DFT results

## Si5Ge3 (P-43m)
GGA-PBE results
remark: doubtful
mixing enthalpy (reference states: Ge and Si, both in space group Fd-3m): 25.46 meV per atom